Simulation summary

Calculations on the gas-phase dissociation SnMe(NH2)2⁺ → Sn(NH2)2 + CH3⁺ with ωB97M-V//ωB97X-D3(BJ) (remark: not checked against measurements) yield an energy change on dissociation at 0 K of 4.31 eV. Calculations on the vaporization of 1/2 Al2(NiPr2)2H4(s) as AlC6H16N(g) (molecular crystal, space group C2/c, 2 formula units per primitive cell) with PBE0-D4//rev-vdW-DF2 (remark: the same calculation in rev-vdW-DF2 missed its lab check on differences between like compounds) yield an electronic sublimation energy (no vibrational corrections) of 150.6 kJ mol⁻¹ and a ΔH_sub(298 K) of 143.7 kJ mol⁻¹. Calculations on a freestanding (101)-oriented tetragonal HfO2 (P42/nmc) thin film with a thickness of 6 cation layers (indexed on a 3.6 × 3.6 × 5.2 Å cell, bare, doped with 2 In for Hf and 1 O vacancy per 45 Å² cell, dopants in the outermost cation layer) with one-shot HSE06 on r2SCAN+rVV10 orbitals and geometries (remark: not checked against measurements; includes the doped film's leaving its phase) yield a solution energy (taking up bixbyite In2O3 and giving off monoclinic HfO2) of -0.672 eV per In. Calculations on a Si dangling bond (backed by two Si and one O) with added OH near the interface of HfO2 on Si(001) (0.6 Å into the Si from interface 2, the lower (001) face of Si against HfO2) with HSE06 (remark: one site in one model) yield a total spin moment in charge state 0 of 0.00 Bohr magnetons. With rev-vdW-DF2, we obtain for surface-bound Mo(CH3C(O)CHC(CH2)O) on molybdenum (111) a net Bader charge of the adsorbate of -1.77 e, a Δφ on adsorption at 1.2 nm² per adsorbate of -0.45 eV and a highest-frequency harmonic mode of the adsorbate of 3081 cm^-1. Calculations on gaseous InH2(NH3) (name: amminedihydridoindium) with ωB97M-V without VV10//ωB97X-D3(BJ) (remark: not checked against measurements) yield a static isotropic electronic polarizability α_iso of 9.94 Å³. With PBEsol on HSE06 geometries, we obtain for the As–Al complex (AsSi–AlSi) in low quartz (silicon(IV) oxide) (charge +1, spin 1/2, about C1 symmetry, nucleus: O with 1 Si at 1.68 Å and 1 Al at 1.81 Å, with the most spin) (remark: HSE06, which gave the structure, may spread the hole too far) an isotropic ¹⁷O HFCC of -15.8 MHz, an A_dip(¹⁷O) (A∥ = A_iso + 2A_dip) of -64.2 MHz, a ¹⁷O nuclear quadrupole coupling e²Qq/h of -5.37 MHz and a Voronoi spin population of the atom of 0.428 electrons. With r2SCAN-D4//ωB97X-D3(BJ), we obtain for the Ru⁺ + C2H4 + 2e⁻ product channel in the electron ionization of gas-phase Ru(C2H4) (remark: not checked against measurements; an atom's spin-orbit lowering may be too small) a thermodynamic threshold (T = 0 K) of 9.23 eV. Calculations on a vacancy of C next to interstitial H in C (space group Fd-3m) (charge 0, spin 3/2, about C3v symmetry, nucleus: C with 4 C at 1.54 Å, 2.52 Å from the atom with the most spin, mean of 3 alike, the lower in isotropic coupling's size of 2 such) with HSE06 (remark: a state with opposed spins is lower; not HSE06's ground state) yield a smallest-magnitude principal value of the ¹³C hyperfine tensor of 3.14 MHz, a middle principal component of the carbon-13 HFC tensor (ordered by magnitude) of 4.06 MHz, a largest-magnitude principal value of the ¹³C hyperfine tensor of 4.66 MHz and a core-polarization contribution to the ¹³C isotropic hyperfine coupling constant of -0.60 MHz. Calculations on the etch reaction Co(s) + 3 CO(g) → Co(CO)3(g) of bulk Co (space group P63/mmc) with RPBE//r2SCAN+rVV10 (remark: only r2SCAN+rVV10 has a lab check's verdict) yield an energy change of the overall reaction per etched atom of -0.74 eV. Calculations on the perovskite polymorph of SrTiO3 ((001) film at +2% biaxial strain, space group Ima2, pseudocubic axes a ≤ b) with LDA (remark: not checked against measurements; the cell is polar, so this may be a frozen ferroelectric's response; omits the quantum motion that keeps real SrTiO3 non-polar) yield an ionic dipole moment per unit volume from formal charges of 22.6 μC/cm². With PBEsol ΔSCF on r2SCAN+rVV10 geometries, we obtain for a Ru atom (in C8H8O2Ru; bonded to 6 C, and to 2 W of the surface) of reacted tricarbonyl(1,3-cyclohexadiene)ruthenium (split into C8H8O2Ru (on W) and CO (on W)) on bare W(110) (coverage 0.88 per nm²) (remark: not checked against measurements; other products may be lower; less sure for a transition metal in a compound) a core-level Ru 3d5/2 binding-energy shift (relative to Ru bonded to 7 C in gaseous Ru(chd)(CO)3, after adding the adsorbate-free surface's work function) of -2.26 eV. Calculations on the Al(C2H5)2Cl* fragmentation step giving Al(C2H5)Cl* + C2H5* on a θ-CuAl2(001) slab terminated by Al with harmonic transition-state theory on RPBE//rev-vdW-DF2 yield a log10 of the rate constant of the forward reaction in s⁻¹ at 200 °C of 6.4, a log10 of the rate constant of the forward reaction in s⁻¹ at 300 °C of 7.3, a log10 of the rate constant of the forward reaction in s⁻¹ at 400 °C of 7.9, a log10 of the site-normalized backward rate constant in s⁻¹ at unit coverages, 300 °C of 5.1 and a log10 of the probability of reaction per surface impingement from the gas at 300 °C of -6.3. With r2SCAN, we obtain for an In atom (bonded to 6 O; 3.64 Å from the defect) at an O vacancy (charge 0; the missing O was bonded to 1 Ga and 2 Zn; nearest metals Zn at 1.5 Å, Ga at 1.6 Å, Zn at 1.8 Å, Zn at 3.4 Å and In at 3.6 Å) in amorphous In-Ga-Zn oxide (In:Ga:Zn = 1:1:4) (remark: not checked against measurements; a learned potential made the glass; with the core hole its sign may differ) an initial-state contribution to the In 1s binding energy shift from the average over In atoms in the defect-free film of -0.07 eV and an initial-state In 1s core-level shift (CLS) from the same atom's binding energy in the pristine structure of -0.10 eV. Calculations on an O atom (bonded to 1 In, 1 Ga and 2 Zn; to 1 In, 1 Ga and 1 Zn without the defect; 2.97 Å from the defect) at interstitial H (charge +1; as a hydroxyl; nearest metals Ga at 2.4 Å, In at 2.6 Å, Zn at 2.8 Å, Ga at 3.2 Å and Zn at 3.3 Å) in InGaZnO4 (amorphous, low density, 4.75 g/cm³) with LAK on r2SCAN geometries (remark: such values missed their lab check; a learned potential made the glass) yield a nuclear quadrupole coupling constant C_Q of ¹⁷O of 2.38 MHz. With PBEsol ΔSCF on r2SCAN geometries, we obtain for the Sn–Mg complex (SnZn–MgZn) in zincite (zinc monoxide) (charge +2, atom: Mg with 4 O at 1.93 to 2.03 Å, part of the defect) (remark: such values missed their lab check, which had only other elements; the frozen core may make Mg's shifts 10 to 20% too large) a Mg 2p core-level binding energy shift relative to substitutional Mg on the Zn site in charge state 0 of 0.98 eV.